Relaxed structures from a DFT study of B on Se's site in MgZn3Se4 (P-43m)

They can include metastable forms and reference structures, such as a clean host or a free molecule. Learned potentials proposed many of the starting structures, and made any amorphous part.

A periodic cell (BMg6Se23Zn18, charge +3), relaxed in HSE06 with forces of up to 0.12 eV/Å left:
48
Lattice="-5.7376 -5.7376 5.7376 -5.7376 5.7376 5.7376 -5.7376 0 -11.4751" pbc="T T T"
B -5.733 0.99 -8.158
Se -7.352 1.065 -6.993
Zn -8.256 -2.495 -6.15
Mg -11.452 0.071 -5.732
Zn -8.581 2.981 -5.725
Mg -5.698 -0.15 -5.435
Se -12.862 -1.451 -4.284
Se -9.926 1.537 -4.299
Se -7.278 -1.609 -4.164
Zn -11.314 -2.835 -3.078
Zn -11.571 2.879 -3.14
Zn -14.265 0.056 -2.931
Zn -8.61 0.048 -2.846
Zn -2.845 0.022 -2.845
Se -10.44 5.045 -2.081
Se -9.968 -1.481 -1.537
Se -15.637 -1.39 -1.473
Se -4.272 -1.444 -1.523
Se -12.812 1.518 -1.547
Se -7.168 1.522 -1.52
Se -7.116 -4.254 -1.423
Mg -11.354 0.035 -0.089
Zn -8.595 -2.844 -0.031
Mg -5.697 0.018 -0.043
Zn -8.191 2.562 0.373
Se -1.601 -1.466 1.334
Se -12.776 -1.479 1.391
Se -7.171 -1.459 1.391
Se -4.257 1.518 1.436
Se -9.938 -4.275 1.451
Se -9.96 1.427 1.472
Se -7.113 4.336 1.521
Zn -5.753 -2.916 2.745
Zn -3.07 -0.113 2.739
Zn -11.325 -2.87 2.876
Zn -8.515 -0.048 2.87
Zn -11.386 2.815 2.883
Zn -5.654 2.894 2.905
Zn -13.898 -0.159 2.999
Se -7.183 -4.215 4.243
Se -7.151 1.481 4.229
Se -9.93 -1.46 4.266
Se -4.38 -1.504 4.251
Mg -5.908 5.595 5.538
Zn -8.662 2.81 5.596
Zn -8.55 -2.839 5.746
Mg -11.374 -0.023 5.736
Se -9.952 1.461 7.174

A periodic cell (BMg6Se23Zn18, charge +2, net moment 1 μB), relaxed in HSE06:
48
Lattice="-5.7376 -5.7376 5.7376 -5.7376 5.7376 5.7376 -5.7376 0 -11.4751" pbc="T T T"
Mg -5.858 0.222 -11.035
B -5.658 0.861 -8.634
Se -7.28 1.181 -7.29
Zn -8.232 -2.499 -6.168
Zn -8.573 2.959 -5.847
Mg -11.515 0.037 -5.683
Mg -5.706 0.029 -5.646
Se -9.908 1.519 -4.364
Se -7.183 -1.495 -4.271
Se -12.918 -1.464 -4.196
Zn -11.539 2.904 -3.177
Zn -11.218 -2.854 -3.12
Zn -8.58 0.065 -2.902
Zn -14.359 0.004 -2.817
Zn -2.823 -0.008 -2.775
Se -10.39 4.962 -2.16
Se -9.911 -1.475 -1.567
Se -12.8 1.51 -1.573
Se -4.305 -1.465 -1.501
Se -7.152 1.524 -1.524
Se -15.794 -1.245 -1.25
Mg -11.343 0.024 -0.127
Zn -8.571 -2.863 -0.045
Mg -5.7 0.028 -0.005
Zn -8.186 2.57 0.366
Se -12.744 -1.529 1.332
Se -1.69 -1.541 1.329
Se -7.159 -1.495 1.415
Se -9.891 -4.3 1.453
Se -9.954 1.415 1.457
Se -4.316 1.548 1.51
Se -7.116 4.33 1.54
Zn -5.791 -2.973 2.835
Zn -11.298 -2.882 2.847
Zn -3.093 -0.145 2.766
Zn -11.394 2.855 2.818
Zn -8.518 -0.069 2.87
Zn -13.87 -0.227 2.964
Zn -5.656 2.979 3.032
Se -12.852 1.479 4.24
Se -7.177 1.46 4.242
Se -9.937 -1.474 4.281
Se -4.413 -1.531 4.31
Se -7.168 -4.292 4.361
Zn -8.715 2.749 5.619
Mg -11.412 -0.024 5.723
Zn -8.564 -2.865 5.786
Se -10.011 1.412 7.217

A periodic cell (BMg6Se23Zn18, charge +1), relaxed in HSE06 with forces of up to 0.11 eV/Å left:
48
Lattice="-5.7376 -5.7376 5.7376 -5.7376 5.7376 5.7376 -5.7376 0 -11.4751" pbc="T T T"
Se -7.485 1.478 -7.084
Zn -8.291 -2.584 -6.03
Mg -5.838 0.158 -5.731
Zn -8.705 2.984 -5.652
Mg -11.511 -0.005 -5.614
Mg -11.442 -5.504 -5.452
Se -7.156 -1.457 -4.264
Se -12.905 -1.582 -4.177
Se -10.053 1.538 -4.183
B -10.268 -5.041 -3.244
Zn -11.606 -3.378 -2.995
Zn -11.61 2.98 -2.981
Zn -8.679 -0.05 -2.875
Zn -14.338 -0.059 -2.841
Zn -2.833 0.023 -2.826
Se -10.231 4.899 -1.929
Se -10.016 -1.713 -1.674
Se -4.243 -1.454 -1.487
Se -12.853 1.45 -1.481
Se -7.182 1.447 -1.541
Se -15.819 -1.283 -1.296
Mg -11.299 -0.129 -0.175
Zn -8.551 -2.899 -0.101
Mg -5.711 -0.005 -0.008
Zn -8.224 2.603 0.28
Se -9.925 -4.283 1.439
Se -12.761 -1.502 1.368
Se -7.182 -1.503 1.424
Se -1.606 -1.37 1.425
Se -9.971 1.414 1.405
Se -4.343 1.524 1.506
Se -7.126 4.328 1.509
Zn -14.003 0.332 2.263
Zn -5.759 -2.939 2.842
Zn -11.375 2.868 2.849
Zn -11.363 -2.878 2.85
Zn -8.543 -0.035 2.865
Zn -3.016 0.013 2.916
Zn -5.701 2.945 3.009
Se -12.849 1.46 4.167
Se -7.174 -4.261 4.349
Se -9.959 -1.47 4.266
Se -4.374 -1.509 4.334
Se -7.183 1.451 4.303
Mg -11.431 0.01 5.682
Zn -8.63 2.852 5.715
Zn -8.612 -2.856 5.777
Se -9.977 1.427 7.215

A periodic cell (BMg6Se23Zn18, net moment 1 μB), relaxed in HSE06:
48
Lattice="-5.7376 -5.7376 5.7376 -5.7376 5.7376 5.7376 -5.7376 0 -11.4751" pbc="T T T"
Se -7.23 -1.425 -9.95
Zn -8.7 -0.059 -8.496
Se -7.298 1.467 -7.178
Se -10.001 -1.6 -7.073
Mg -5.742 0 -5.792
Mg -11.502 -0.06 -5.706
Zn -8.657 2.907 -5.717
Mg -11.563 -5.561 -5.573
Zn -8.568 -3.154 -5.536
Se -7.173 -1.497 -4.304
Se -10.035 1.459 -4.27
B -9.882 -4.042 -4.059
Zn -11.579 -3.2 -3.117
Zn -8.612 -0.049 -2.912
Zn -2.881 0.014 -2.864
Zn -11.448 2.906 -2.852
Zn -5.764 2.866 -2.888
Zn -14.364 0.013 -2.831
Se -10.027 -1.655 -1.659
Se -9.948 4.383 -1.574
Se -7.171 -4.252 -1.496
Se -12.895 1.455 -1.47
Se -7.236 1.455 -1.498
Se -4.267 -1.445 -1.447
Se -15.821 -1.325 -1.335
Mg -11.403 -0.106 -0.127
Zn -8.616 2.918 -0.057
Zn -8.613 -2.875 -0.039
Mg -5.758 0.031 0.017
Se -10.021 -4.27 1.448
Se -12.923 -1.44 1.421
Se -10.013 1.458 1.384
Se -7.222 -1.47 1.459
Se -4.315 1.479 1.547
Se -7.215 4.29 1.47
Zn -14.296 0.201 2.661
Zn -8.617 0.029 2.845
Zn -11.429 2.881 2.848
Zn -5.746 -2.848 2.893
Zn -5.764 2.931 2.941
Se -10.041 -1.45 4.244
Se -7.246 -4.23 4.304
Se -7.207 1.462 4.3
Mg -11.478 0.011 5.738
Zn -8.688 -2.842 5.761
Zn -8.6 2.885 5.754
Se -7.279 -1.491 7.24
Se -10.018 1.484 7.219

A periodic cell (BMg6Se23Zn18, charge -1), relaxed in HSE06 with forces of up to 0.11 eV/Å left:
48
Lattice="-5.7376 -5.7376 5.7376 -5.7376 5.7376 5.7376 -5.7376 0 -11.4751" pbc="T T T"
Se -7.116 -1.333 -10.02
Zn -8.637 -0.02 -8.563
Se -10.013 -1.507 -7.185
Se -7.27 1.465 -7.168
Zn -8.829 -3.243 -5.68
Mg -5.803 -0.063 -5.742
Mg -11.488 -0.045 -5.715
Zn -8.621 2.919 -5.703
Mg -11.362 -5.339 -5.557
Se -7.299 -1.586 -4.324
Se -10.021 1.463 -4.27
Se -12.958 -1.51 -4.239
B -9.828 -4.15 -4.094
Zn -11.468 -3.281 -3.125
Zn -5.77 -2.87 -2.882
Zn -8.628 -0.079 -2.898
Zn -14.323 -0.01 -2.852
Zn -2.876 0.004 -2.867
Zn -11.448 2.918 -2.858
Zn -5.775 2.861 -2.906
Se -10.071 -1.617 -1.608
Se -4.28 -1.458 -1.461
Se -7.232 1.435 -1.491
Se -12.906 1.466 -1.504
Se -9.969 4.313 -1.473
Se -7.169 -4.276 -1.433
Se -15.795 -1.314 -1.333
Zn -8.635 -2.876 -0.053
Mg -11.473 -0.09 -0.081
Mg -5.749 0.024 0.016
Zn -8.626 2.864 -0.022
Se -10.034 -4.294 1.446
Se -7.246 -1.457 1.447
Se -10.036 1.443 1.431
Se -12.959 -1.425 1.494
Se -4.299 1.504 1.511
Se -7.203 4.269 1.478
Zn -14.468 0.241 2.747
Zn -5.753 -2.829 2.858
Zn -8.624 0.027 2.868
Zn -5.726 2.945 2.956
Se -7.223 -4.231 4.275
Se -10.04 -1.465 4.25
Se -7.203 1.48 4.298
Zn -8.639 -2.831 5.746
Mg -11.452 0.013 5.765
Zn -8.554 2.941 5.768
Se -9.977 1.504 7.213

A periodic cell (BMg6Se23Zn18, charge -2, net moment 1 μB), relaxed in HSE06:
48
Lattice="-5.7376 -5.7376 5.7376 -5.7376 5.7376 5.7376 -5.7376 0 -11.4751" pbc="T T T"
Se -7.147 -1.397 -10.032
Zn -8.595 -0.008 -8.575
Se -7.226 1.485 -7.196
Mg -11.475 -0.029 -5.721
Mg -5.777 -0.028 -5.747
Zn -8.6 2.882 -5.729
Zn -8.895 -3.181 -5.605
Mg -11.261 -5.466 -5.501
Se -7.253 -1.505 -4.307
Se -10.014 1.466 -4.262
B -9.934 -4.201 -4.185
Zn -11.37 -3.189 -3.158
Zn -5.811 -2.848 -2.862
Zn -8.622 -0.07 -2.867
Zn -5.757 2.855 -2.904
Zn -14.33 -0.004 -2.842
Zn -2.852 0.02 -2.849
Zn -11.477 2.884 -2.844
Se -7.236 -4.298 -1.487
Se -10.069 -1.509 -1.51
Se -4.273 -1.456 -1.459
Se -12.949 1.487 -1.474
Se -7.214 1.453 -1.464
Se -9.99 4.276 -1.456
Se -15.789 -1.393 -1.392
Zn -8.624 -2.857 -0.071
Mg -11.504 -0.031 -0.03
Mg -5.741 0.015 0.02
Zn -8.636 2.864 -0.006
Se -9.998 -4.283 1.451
Se -12.951 -1.466 1.494
Se -7.231 -1.458 1.463
Se -10.043 1.469 1.477
Se -4.274 1.489 1.48
Se -7.2 4.275 1.472
Zn -14.613 0.167 2.614
Zn -5.75 -2.839 2.89
Zn -8.626 0.02 2.87
Zn -5.715 2.914 2.915
Se -7.172 -4.281 4.315
Se -10.032 -1.462 4.265
Se -4.271 -1.465 4.266
Se -7.206 1.48 4.285
Zn -8.593 -2.84 5.735
Mg -11.491 0.04 5.728
Zn -8.578 2.914 5.772
Se -7.225 -1.468 7.22
Se -10.01 1.485 7.212

A periodic cell (BMg6Se23Zn18, net moment 1 μB), relaxed in HSE06 with forces of up to 0.13 eV/Å left:
48
Lattice="-5.7376 -5.7376 5.7376 -5.7376 5.7376 5.7376 -5.7376 0 -11.4751" pbc="T T T"
Se -7.22 -1.423 -9.95
Zn -8.694 -0.054 -8.503
Se -7.285 1.464 -7.193
Se -10.006 -1.594 -7.074
Mg -5.749 -0.008 -5.796
Zn -8.646 2.897 -5.723
Mg -11.547 -5.557 -5.571
Zn -8.585 -3.135 -5.543
Se -7.19 -1.497 -4.295
Se -10.034 1.463 -4.271
B -9.876 -4.052 -4.046
Zn -11.564 -3.18 -3.143
Zn -8.623 -0.039 -2.902
Zn -2.881 0.01 -2.864
Zn -5.764 2.861 -2.887
Zn -14.364 0.014 -2.829
Zn -11.443 2.907 -2.842
Se -10.03 -1.647 -1.651
Se -9.945 4.391 -1.58
Se -7.181 -4.258 -1.498
Se -12.903 1.455 -1.465
Se -7.239 1.455 -1.491
Se -4.274 -1.447 -1.449
Se -15.817 -1.33 -1.33
Mg -11.411 -0.103 -0.118
Zn -8.625 2.925 -0.061
Zn -8.619 -2.883 -0.041
Mg -5.764 0.025 0.017
Se -10.026 -4.278 1.449
Se -12.922 -1.448 1.423
Se -10.016 1.461 1.389
Se -7.233 -1.472 1.456
Se -4.314 1.478 1.538
Se -7.217 4.285 1.471
Zn -14.302 0.226 2.615
Zn -8.623 0.033 2.844
Zn -5.75 -2.847 2.889
Zn -11.441 2.876 2.854
Zn -5.755 2.93 2.939
Se -10.044 -1.453 4.244
Se -7.239 -4.233 4.303
Se -7.213 1.469 4.294
Mg -11.48 0.008 5.739
Zn -8.686 -2.844 5.753
Mg -5.767 -0.048 5.763
Zn -8.601 2.891 5.755
Se -7.278 -1.481 7.229
Se -10.019 1.484 7.218

A periodic cell (BMg6Se23Zn18, charge -3), relaxed in HSE06:
48
Lattice="-5.7376 -5.7376 5.7376 -5.7376 5.7376 5.7376 -5.7376 0 -11.4751" pbc="T T T"
Zn -8.562 -0.011 -8.584
Se -9.977 -1.452 -7.205
Se -7.191 1.5 -7.236
Mg -5.752 0 -5.791
Zn -8.571 2.858 -5.753
Mg -11.454 -0.04 -5.721
Mg -11.275 -5.56 -5.55
Zn -8.887 -3.157 -5.459
B -10.041 -4.296 -4.309
Se -12.942 -1.459 -4.252
Se -7.182 -1.438 -4.286
Se -9.996 1.469 -4.265
Zn -11.198 -3.15 -3.17
Zn -8.596 -0.043 -2.862
Zn -2.852 0.031 -2.88
Zn -5.801 -2.834 -2.847
Zn -14.311 -0.01 -2.826
Zn -11.485 2.859 -2.841
Se -7.203 -4.279 -1.47
Se -4.246 -1.46 -1.464
Se -7.187 1.474 -1.46
Se -9.986 4.26 -1.47
Se -10.025 -1.431 -1.449
Se -12.957 1.498 -1.45
Zn -8.588 -2.834 -0.075
Mg -11.521 -0.001 -0.004
Mg -5.722 0.002 0
Zn -8.644 2.863 -0.011
Se -9.982 -4.267 1.423
Se -4.245 1.466 1.443
Se -12.955 -1.47 1.492
Se -7.199 -1.45 1.475
Se -10.035 1.475 1.494
Se -7.197 4.257 1.464
Zn -14.683 0.224 2.556
Zn -11.48 -2.871 2.809
Zn -5.722 -2.841 2.923
Zn -8.616 0.012 2.869
Zn -5.699 2.867 2.876
Se -7.187 -4.296 4.275
Se -10.016 -1.468 4.265
Se -7.198 1.467 4.28
Se -4.301 4.272 4.287
Zn -8.547 -2.844 5.736
Mg -11.487 0.033 5.728
Zn -8.594 2.872 5.781
Se -10.02 1.461 7.229
Se -7.175 4.279 7.169

A periodic cell (BMg6Se23Zn18, charge +1, net moment 2 μB), relaxed in HSE06:
48
Lattice="-5.7376 -5.7376 5.7376 -5.7376 5.7376 5.7376 -5.7376 0 -11.4751" pbc="T T T"
Se -7.387 1.485 -7.131
Zn -8.271 -2.541 -6.105
Mg -11.517 -0.015 -5.662
Mg -5.779 0.159 -5.73
Zn -8.69 2.959 -5.717
Mg -11.429 -5.626 -5.443
Se -7.17 -1.443 -4.291
Se -10.034 1.502 -4.262
Se -12.838 -1.592 -4.18
B -10.444 -5.145 -3.3
Zn -11.608 2.91 -3.046
Zn -11.394 -3.261 -2.898
Zn -14.321 -0.089 -2.879
Zn -8.666 -0.005 -2.89
Zn -2.829 0.046 -2.803
Se -10.312 4.778 -1.978
Se -9.991 -1.59 -1.589
Se -7.096 -4.204 -1.48
Se -4.267 -1.439 -1.492
Se -12.876 1.442 -1.513
Se -7.19 1.478 -1.538
Se -15.812 -1.327 -1.365
Mg -11.368 -0.07 -0.118
Zn -8.571 -2.836 -0.033
Mg -5.718 0.017 -0.01
Zn -8.259 2.604 0.285
Se -12.858 -1.45 1.404
Se -1.649 -1.444 1.393
Se -9.992 1.423 1.433
Se -9.936 -4.251 1.463
Se -7.157 -1.482 1.453
Se -4.32 1.534 1.474
Se -7.158 4.332 1.504
Zn -14.05 0.245 2.636
Zn -11.398 -2.834 2.847
Zn -11.395 2.902 2.829
Zn -5.739 -2.953 2.851
Zn -8.547 -0.035 2.874
Zn -2.965 0.034 2.863
Zn -5.709 2.926 2.966
Se -9.948 -1.481 4.273
Se -4.352 -1.469 4.279
Se -7.192 1.455 4.281
Se -7.135 -4.29 4.359
Mg -11.427 -0.02 5.699
Zn -8.673 2.819 5.685
Zn -8.557 -2.863 5.777
Se -9.985 1.4 7.209

A periodic cell (BMg6Se23Zn18, charge +5), relaxed in DD-RSH-CAM with forces of up to 0.13 eV/Å left:
48
Lattice="-5.7376 -5.7376 5.7376 -5.7376 5.7376 5.7376 -5.7376 0 -11.4751" pbc="T T T"
Se -7.013 -1.291 -9.773
B -6.04 -0.306 -8.392
Se -6.954 1.195 -7.513
Zn -8.264 -2.522 -6.103
Mg -5.663 0.031 -5.518
Zn -8.875 3.196 -5.411
Se -9.924 1.338 -4.381
Se -7.191 -1.476 -4.259
Zn -2.843 0.081 -2.87
Zn -11.397 2.519 -2.932
Zn -8.548 0.012 -2.849
Zn -11.641 -2.463 -2.713
Se -10.234 4.54 -1.812
Se -15.643 -1.466 -1.533
Se -9.921 -1.464 -1.465
Se -4.264 -1.359 -1.496
Se -7.226 1.553 -1.512
Se -7.119 -4.174 -1.418
Se -12.9 1.392 -1.446
Mg -5.798 0.018 -0.08
Mg -11.324 0.043 -0.012
Zn -8.576 -2.861 0.059
Zn -8.265 2.623 0.358
Se -4.369 1.541 1.328
Se -12.788 -1.461 1.405
Se -7.191 -1.404 1.415
Se -9.969 -4.207 1.5
Se -9.994 1.475 1.508
Se -7.15 4.402 1.48
Zn -5.774 -2.826 2.766
Zn -3.245 0.088 2.799
Zn -5.724 2.916 2.811
Zn -11.366 -2.842 2.943
Zn -8.561 -0.017 2.867
Zn -11.403 2.916 2.857
Zn -13.849 -0.142 3.064
Se -7.128 1.5 4.223
Se -7.179 -4.181 4.252
Se -4.342 -1.468 4.256
Se -9.988 -1.377 4.29
Mg -5.985 5.488 5.333
Zn -8.898 2.6 5.368
Zn -8.637 -2.848 5.677
Mg -5.781 0.003 5.687
Mg -11.406 0.054 5.763
Se -7.236 -1.43 7.129
Se -9.975 1.54 7.206
Zn -8.583 0.072 8.518

A periodic cell (BMg6Se23Zn18, charge +4, net moment 1 μB), relaxed in DD-RSH-CAM:
48
Lattice="-5.7376 -5.7376 5.7376 -5.7376 5.7376 5.7376 -5.7376 0 -11.4751" pbc="T T T"
Se -10 4.293 -7.119
Se -7.254 1.358 -7.031
Se -10.27 -2.009 -6.857
Zn -8.143 -2.721 -5.908
Mg -11.451 -0.017 -5.678
Mg -5.664 -0.029 -5.616
Zn -8.657 2.856 -5.629
Se -7.135 -1.499 -4.168
Se -10.006 1.401 -4.244
Se -12.862 4.285 -4.215
Zn -3.057 -0.299 -3.043
Zn -11.363 2.855 -2.861
Zn -8.59 -0.011 -2.846
Zn -5.749 2.81 -2.842
Zn -14.597 0.289 -2.566
Zn -11.718 -2.707 -2.415
Se -12.766 1.355 -1.463
Se -7.205 1.435 -1.457
Se -7.19 -4.277 -1.43
Se -9.95 -1.509 -1.43
Se -4.26 -1.508 -1.375
Se -10.016 4.235 -1.376
Mg -5.787 -0.045 -0.021
Mg -0.032 0.022 0.003
Zn -8.597 -2.936 0.052
Mg -11.332 -0.049 0.109
Zn -8.562 2.793 0.05
Se -12.899 -1.502 1.44
Se -9.966 -4.288 1.542
Se -7.234 -1.459 1.453
Se -9.939 1.439 1.533
Se -7.133 4.239 1.474
Se -4.411 1.396 1.55
Zn -5.758 -2.937 2.583
Zn -2.609 0.287 2.607
Zn -8.564 -0.019 2.934
Zn -11.396 2.785 2.926
Zn -5.778 2.883 2.976
Zn -13.986 -0.377 3.234
Se -7.183 -4.134 4.333
Se -10.074 -1.44 4.252
Se -7.146 1.406 4.346
B -5.927 -3.122 5.619
Zn -8.972 -2.947 5.721
Zn -8.492 2.89 5.726
Mg -11.471 -0.005 5.756
Se -6.964 -1.973 6.964
Se -9.918 1.431 7.125

A periodic cell (BMg6Se23Zn18, charge +3), relaxed in DD-RSH-CAM with forces of up to 0.23 eV/Å left:
48
Lattice="-5.7376 -5.7376 5.7376 -5.7376 5.7376 5.7376 -5.7376 0 -11.4751" pbc="T T T"
B -5.722 0.971 -8.165
Se -7.334 1.06 -6.996
Zn -8.262 -2.5 -6.142
Mg -11.453 0.072 -5.732
Zn -8.573 2.974 -5.735
Mg -5.701 -0.155 -5.431
Se -12.859 -1.44 -4.294
Se -9.927 1.526 -4.312
Se -7.272 -1.608 -4.158
Zn -11.305 -2.835 -3.094
Zn -11.563 2.874 -3.133
Zn -14.264 0.059 -2.929
Zn -8.612 0.046 -2.844
Zn -2.844 0.028 -2.844
Se -10.439 5.03 -2.059
Se -9.981 -1.482 -1.53
Se -15.642 -1.376 -1.461
Se -4.28 -1.432 -1.518
Se -12.805 1.508 -1.533
Se -7.16 1.516 -1.521
Se -7.11 -4.262 -1.407
Mg -11.353 0.032 -0.09
Zn -8.595 -2.842 -0.029
Mg -5.699 0.02 -0.048
Zn -8.2 2.571 0.362
Se -1.593 -1.457 1.336
Se -9.946 -4.285 1.439
Se -12.769 -1.473 1.376
Se -7.164 -1.445 1.382
Se -4.273 1.515 1.425
Se -9.971 1.423 1.46
Se -7.11 4.348 1.511
Zn -5.756 -2.913 2.742
Zn -3.079 -0.11 2.743
Zn -11.326 -2.869 2.868
Zn -8.52 -0.046 2.87
Zn -11.386 2.81 2.89
Zn -5.652 2.903 2.906
Zn -13.899 -0.158 2.996
Se -7.141 1.476 4.234
Se -7.172 -4.218 4.255
Se -9.943 -1.452 4.273
Se -4.394 -1.503 4.265
Mg -5.908 5.597 5.543
Zn -8.662 2.813 5.594
Zn -8.553 -2.836 5.745
Mg -11.373 -0.021 5.739
Se -9.957 1.457 7.167

A periodic cell (BMg6Se23Zn18, charge +2, net moment 1 μB), relaxed in DD-RSH-CAM with forces of up to 0.17 eV/Å left:
48
Lattice="-5.7376 -5.7376 5.7376 -5.7376 5.7376 5.7376 -5.7376 0 -11.4751" pbc="T T T"
Mg -5.862 0.214 -11.03
B -5.646 0.845 -8.641
Se -7.259 1.184 -7.297
Zn -8.237 -2.506 -6.162
Zn -8.567 2.955 -5.861
Mg -11.516 0.037 -5.683
Mg -5.705 0.027 -5.648
Se -9.908 1.509 -4.381
Se -7.175 -1.487 -4.272
Se -12.914 -1.454 -4.201
Zn -11.535 2.894 -3.174
Zn -11.21 -2.85 -3.127
Zn -8.581 0.065 -2.902
Zn -14.362 0.003 -2.811
Zn -2.818 -0.004 -2.771
Se -10.393 4.951 -2.146
Se -9.92 -1.469 -1.558
Se -12.794 1.498 -1.56
Se -4.314 -1.454 -1.495
Se -7.143 1.518 -1.524
Se -15.804 -1.225 -1.225
Mg -11.344 0.021 -0.126
Zn -8.571 -2.863 -0.044
Mg -5.701 0.03 -0.008
Zn -8.196 2.58 0.355
Se -12.74 -1.525 1.316
Se -1.688 -1.543 1.329
Se -9.896 -4.313 1.443
Se -7.151 -1.484 1.406
Se -9.964 1.409 1.446
Se -4.333 1.548 1.504
Se -7.112 4.341 1.53
Zn -5.793 -2.973 2.835
Zn -11.298 -2.882 2.839
Zn -3.097 -0.142 2.769
Zn -11.395 2.853 2.82
Zn -8.523 -0.069 2.87
Zn -13.87 -0.228 2.961
Zn -5.653 2.995 3.039
Se -7.164 1.453 4.243
Se -9.951 -1.467 4.288
Se -4.426 -1.529 4.324
Se -12.845 1.473 4.253
Se -7.156 -4.298 4.378
Zn -8.717 2.746 5.613
Mg -11.412 -0.022 5.726
Zn -8.567 -2.863 5.787
Se -10.015 1.406 7.212

A periodic cell (BMg6Se23Zn18, charge +1), relaxed in DD-RSH-CAM:
48
Lattice="-5.7376 -5.7376 5.7376 -5.7376 5.7376 5.7376 -5.7376 0 -11.4751" pbc="T T T"
Se -7.496 1.463 -7.074
Zn -8.315 -2.607 -6.001
Mg -5.84 0.167 -5.722
Mg -11.514 -0.004 -5.615
Zn -8.715 2.977 -5.644
Mg -11.452 -5.513 -5.466
Se -7.143 -1.451 -4.269
Se -12.901 -1.57 -4.175
Se -10.07 1.526 -4.181
B -10.268 -5.082 -3.255
Zn -11.624 -3.374 -2.976
Zn -8.675 -0.055 -2.884
Zn -11.585 2.999 -2.949
Zn -14.33 -0.048 -2.838
Zn -2.827 0.023 -2.82
Se -10.2 4.908 -1.888
Se -10.026 -1.716 -1.681
Se -4.25 -1.446 -1.474
Se -7.182 1.437 -1.541
Se -12.849 1.451 -1.467
Se -15.818 -1.273 -1.291
Mg -11.292 -0.131 -0.188
Zn -8.554 -2.908 -0.106
Mg -5.717 0.001 -0.01
Zn -8.264 2.655 0.228
Se -12.73 -1.526 1.34
Se -9.925 -4.295 1.438
Se -7.18 -1.495 1.407
Se -1.594 -1.367 1.438
Se -9.978 1.42 1.377
Se -4.357 1.526 1.495
Se -7.125 4.34 1.493
Zn -13.964 0.297 2.259
Zn -5.764 -2.932 2.839
Zn -11.371 2.868 2.846
Zn -11.36 -2.891 2.857
Zn -8.548 -0.027 2.852
Zn -3.032 0.009 2.912
Zn -5.706 2.955 3.006
Se -12.838 1.447 4.173
Se -9.968 -1.459 4.268
Se -4.382 -1.516 4.344
Se -7.173 1.445 4.302
Se -7.173 -4.258 4.359
Mg -11.426 0.016 5.688
Zn -8.619 2.855 5.714
Zn -8.618 -2.845 5.781
Se -9.975 1.435 7.213

A periodic cell (BMg6Se23Zn18, charge -1), relaxed in DD-RSH-CAM:
48
Lattice="-5.7376 -5.7376 5.7376 -5.7376 5.7376 5.7376 -5.7376 0 -11.4751" pbc="T T T"
Se -7.112 -1.313 -10.03
Zn -8.642 -0.019 -8.559
Se -10.018 -1.514 -7.185
Se -7.284 1.457 -7.137
Zn -8.805 -3.261 -5.717
Mg -11.482 -0.057 -5.71
Mg -5.809 -0.073 -5.74
Zn -8.627 2.938 -5.693
Mg -11.398 -5.315 -5.592
Se -7.297 -1.594 -4.34
Se -4.321 1.434 -4.302
Se -10.028 1.461 -4.279
Se -12.955 -1.518 -4.246
B -9.839 -4.192 -4.109
Zn -11.5 -3.304 -3.098
Zn -5.769 -2.871 -2.886
Zn -8.638 -0.09 -2.907
Zn -14.315 -0.014 -2.854
Zn -2.887 0.006 -2.879
Zn -11.436 2.934 -2.868
Zn -5.78 2.859 -2.898
Se -10.087 -1.627 -1.609
Se -4.287 -1.445 -1.455
Se -7.234 1.418 -1.49
Se -12.876 1.461 -1.517
Se -9.965 4.326 -1.461
Se -7.133 -4.269 -1.392
Se -15.807 -1.292 -1.324
Mg -11.464 -0.094 -0.087
Zn -8.644 -2.878 -0.047
Mg -5.746 0.032 0.015
Zn -8.618 2.864 -0.02
Se -7.245 -1.436 1.432
Se -10.042 1.436 1.418
Se -12.947 -1.41 1.497
Se -4.305 1.502 1.511
Se -7.191 4.274 1.477
Zn -5.757 -2.826 2.841
Zn -14.415 0.254 2.8
Zn -8.624 0.033 2.869
Zn -5.727 2.945 2.969
Se -7.239 -4.224 4.252
Se -10.05 -1.45 4.259
Se -7.191 1.465 4.314
Zn -8.648 -2.832 5.74
Mg -11.438 0.012 5.784
Zn -8.549 2.946 5.764
Se -9.967 1.501 7.213

A periodic cell (BMg6Se23Zn18, charge -2, net moment 1 μB), relaxed in DD-RSH-CAM with forces of up to 0.15 eV/Å left:
48
Lattice="-5.7376 -5.7376 5.7376 -5.7376 5.7376 5.7376 -5.7376 0 -11.4751" pbc="T T T"
Se -7.139 -1.387 -10.043
Zn -8.591 -0.004 -8.576
Se -7.221 1.482 -7.183
Mg -11.474 -0.031 -5.721
Mg -5.777 -0.029 -5.75
Zn -8.602 2.888 -5.727
Zn -8.89 -3.176 -5.611
Mg -11.262 -5.464 -5.502
Se -7.249 -1.499 -4.323
Se -10.022 1.459 -4.27
B -9.941 -4.209 -4.192
Zn -11.376 -3.185 -3.153
Zn -5.815 -2.85 -2.865
Zn -8.625 -0.073 -2.87
Zn -5.756 2.853 -2.901
Zn -14.332 -0.001 -2.838
Zn -2.853 0.019 -2.848
Zn -11.474 2.89 -2.847
Se -7.227 -4.31 -1.479
Se -10.085 -1.505 -1.507
Se -4.283 -1.452 -1.452
Se -7.208 1.442 -1.458
Se -12.936 1.484 -1.469
Se -15.799 -1.383 -1.382
Se -9.993 4.283 -1.446
Zn -8.628 -2.859 -0.075
Mg -11.506 -0.031 -0.03
Mg -5.741 0.014 0.02
Zn -8.633 2.862 -0.004
Se -10.006 -4.293 1.443
Se -12.941 -1.459 1.49
Se -7.225 -1.454 1.454
Se -10.051 1.46 1.469
Se -4.282 1.482 1.473
Se -7.192 4.281 1.466
Zn -14.606 0.165 2.621
Zn -5.75 -2.84 2.892
Zn -8.627 0.02 2.87
Zn -5.714 2.914 2.917
Se -7.165 -4.291 4.321
Se -10.038 -1.457 4.274
Se -4.274 -1.455 4.271
Se -7.199 1.471 4.293
Zn -8.59 -2.842 5.736
Mg -11.49 0.037 5.729
Zn -8.577 2.914 5.772
Se -7.22 -1.456 7.216
Se -10.018 1.478 7.205
